We ran DFT (r2SCAN) on P substituting for Si at the TiSi(111)/Si(001) interface (0.56×10¹⁴ per cm²) (remark: an idealized interface; this method failed its lab check) and found that its change in n-type Schottky barrier height (doped − undoped) is 0.00 eV. When Bi in place of Si at the interface of MoSi2(110) on Si(111) (0.49×10¹⁴ per cm²) is calculated with DFT (r2SCAN) (remark: an idealized interface; this method failed its lab check), the change in n-type Schottky barrier height (doped − undoped) is -0.06 eV. When substitutional Al on the Si site at the C49-TiSi2(021)/Si(110) interface (1.19×10¹⁴ per cm²) is calculated with hybrid DFT (HSE06) (remark: an idealized interface; the same calculation in r2SCAN failed its lab check), the change in n-type Schottky barrier height (doped − undoped) is 0.13 eV. We ran hybrid DFT (HSE06) on B substituting for Si at the Er3Si5(11-21)/Si(001) interface (1.69×10¹⁴ per cm²) (remark: another sort of site lies lower; a coarse k-mesh; a lone dopant may differ; an idealized interface; the same calculation in r2SCAN failed its lab check) and found that its change in n-type Schottky barrier height (doped − undoped) is -0.02 eV. We ran hybrid DFT (HSE06) on Sb in place of Si at the interface of Er3Si5(11-21) on Si(001) (1.69×10¹⁴ per cm²) (remark: a nearly equal site gives another shift; a coarse k-mesh; a lone dopant may differ; an idealized interface; the same calculation in r2SCAN failed its lab check) and found that its change in n-type Schottky barrier height (doped − undoped) is -0.44 eV. We ran hybrid DFT (HSE06) on CoSi2(110) film on Si(110) substrate, Mo on the Co site at the interface (1.59×10¹⁴ per cm²) (remark: another sort of site lies lower; an idealized interface; the same calculation in r2SCAN failed its lab check) and found that its change in n-type Schottky barrier height (doped − undoped) is -0.06 eV. When As substituting for Ge at the NiGe(010)/Ge(001) interface (1.55×10¹⁴ per cm²) is calculated with DFT (r2SCAN) (remark: the Fermi level reaches a band edge; an idealized interface; this method failed its lab check), the change in n-type Schottky barrier height (doped − undoped) is -0.04 eV. We ran DFT (r2SCAN) on Pt_Ni at the NiSi(100)/Si(111) interface (1.3×10¹⁴ per cm²) (remark: an idealized interface; this method failed its lab check) and found that its change in n-type Schottky barrier height (doped − undoped) is 0.00 eV.